Calculated properties

crystal & symmetry & functional & energy of formation [eV per atom] & expt. \\
\hline
LiPaN2 & P2/m, No. 10 & r2SCAN meta-GGA & -1.5 & - \\
AlTe2Br4 & I4/mmm, No. 139 & r²SCAN+rVV10 & -0.8 & - \\
TiVO3 & R-3, No. 148 & r2SCAN meta-GGA & -3.0 & - \\
Ge2Si2O7 & C2/c, No. 15 & r2SCAN meta-GGA & -2.3 & - \\
HfNF & R-3m, No. 166 & r2SCAN meta-GGA & -2.8 & - \\
SiO2 (silica) & I-43m, No. 217 & r2SCAN meta-GGA & -3.0 & SiO2 (trigonal, P3121): formation enthalpy -910.86 kJ/mol, or -3.1468 eV/atom (298 K) \\
Ti3Ge & Pm-3m, No. 221 & r2SCAN meta-GGA & -0.4 & - \\
Ta8Ge & R-3, No. 148 & r2SCAN meta-GGA & 0.0 & - \\
Sc6Hf2N & Fm-3m, No. 225 & DFT (PBEsol) & -0.3 & - \\
HfRu2PtIn2 & P4/mmm, No. 123 & r2SCAN meta-GGA & -0.5 & - \\
Er2MgIr3 & P4/mmm, No. 123 & r2SCAN meta-GGA & -0.8 & - \\
NaSc26Bi13 & I4/mmm, No. 139 & r²SCAN+rVV10 & -0.6 & - \\
Y5C2Te3 & P6_3/mmc, No. 194 & r²SCAN+rVV10 & -1.2 & - \\